Simulation summary

- gaseous CoCl2(PH3): r²SCAN-D4//PBE0-D3(BJ) ΔE(BS doublet − quartet) 24.1 kJ/mol
- gaseous TaI2: PBE0-D3(BJ) (remark: a ground state's spin is unsure) ΔE(BS doublet − quartet) 29.6 kJ/mol
- gaseous ZrBr: r²SCAN-D4//PBE0-D3(BJ) (remark: spin-orbit coupling is treated only roughly; a ground state's spin is unsure) ΔE(BS doublet − quartet) 23.2 kJ/mol
- gaseous TaH2: r²SCAN-D4//PBE0-D3(BJ) ΔE(BS doublet − quartet) 18.1 kJ/mol
- gaseous TiCl: ωB97M(2)//PBE0-D3(BJ) ΔE(BS doublet − quartet) 32.4 kJ/mol
- gaseous TiH: ωB97M-V//PBE0-D3(BJ) ΔE(BS doublet − quartet) 34.2 kJ/mol
- gaseous Ti(OH): ωB97M(2)//PBE0-D3(BJ) (remark: a ground state's spin is unsure) ΔE(BS doublet − quartet) 10.5 kJ/mol
- gaseous RhF6: PBE0-D3(BJ) energy of the broken-symmetry doublet relative to the quartet 44.4 kJ/mol
- gaseous IrCl2: r²SCAN-D4//PBE0-D3(BJ) (remark: spin-orbit coupling is treated only roughly) ΔE(BS doublet − quartet) 41.6 kJ/mol
- gaseous TiF: r²SCAN-D4//PBE0-D3(BJ) ΔE(BS doublet − quartet) 43.9 kJ/mol
- gaseous IrBr2: PBE0-D3(BJ) (remark: spin-orbit coupling is treated only roughly) ΔE(BS doublet − quartet) 51.3 kJ/mol
- gaseous RuCl: r²SCAN-D4//PBE0-D3(BJ) (remark: spin-orbit coupling is treated only roughly) ΔE(BS doublet − quartet) 59.2 kJ/mol
- gaseous CoCl2(AsH3): ωB97M-V//PBE0-D3(BJ) ΔE(BS doublet − quartet) 70.6 kJ/mol
- gaseous RuHF4: ωB97M(2)//PBE0-D3(BJ) ΔE(BS doublet − quartet) 47.9 kJ/mol
- gaseous WOBr: ωB97M(2)//PBE0-D3(BJ) energy of the broken-symmetry doublet relative to the quartet 53.0 kJ/mol
- gaseous IrF2: r²SCAN-D4//PBE0-D3(BJ) ΔE(BS doublet − quartet) 36.2 kJ/mol